Computed values

r²SCAN run on Ca1 Cu4 Mg2 [I4/mcm] finished: D(E) averaged from about 0.4 eV below to about 0.4 eV above EF = 0.397 states/eV per atom
AM05 run on Al2 Co1 Fe1 [P4/mmm], (001) biaxial strain, ε∥ = +2.25% finished: D(E) averaged from about 0.4 eV below to about 0.4 eV above EF = 0.823 states/eV per atom, spin polarisation near the Fermi level = -38.33 %, maximum spin magnetic moment on a single atom = 0.584 μB